* EI fragmentation La(NCO)3 + e⁻ → [NCO]⁺ + La(NCO)2 + 2e⁻ (gas phase): r2SCAN-D4//ωB97X-D3(BJ) (remark: not checked against measurements) thermodynamic energy threshold E_thr at 0 K 16.79 eV
* gas-phase dissociative electron attachment e⁻ + Nb(O)H(OiPr)2 → NbH(OiPr)2 + O⁻: ωB97M-V//ωB97X-D3(BJ) (remark: not checked against measurements) thermodynamic energy threshold E_thr at 0 K 6.04 eV